Within rev-vdW-DF2//r2SCAN+rVV10, the reaction H2Se(g) → SeH* + H* (dissociative adsorption) at the two atoms of one dimer (bare Si and bare Si) on otherwise Cl-saturated Si(001)(2×1) (cell cross-section 2.36 nm² parallel to the surface) (remark: not checked against measurements) is found to have a ΔE_ads before reaction (negative if bound) of -1.18 eV and a reaction energy from separated reactants to product of -2.67 eV.